{"compound": "PtReS3Se", "space_group": "P3m1", "method": "PBE+D3(BJ)", "calculated density [g/cm^3]": 8.483, "average distance from each atom to its closest neighbor [angstrom]": 2.429, "lattice constant a [angstrom]": 3.278, "lattice constant c [angstrom]": 11.71, "average Pt-site bond length (6 nearest neighbors) [angstrom]": 2.496}